## Ni2Si(100)/NdZn(110)
r2SCAN+rVV10 results
work of separation per unit area: 3.42 J/m2
shortest film–substrate distance: 2.38 Å
contact potential difference Φ(Ni2Si) − Φ(NdZn): 1.28 eV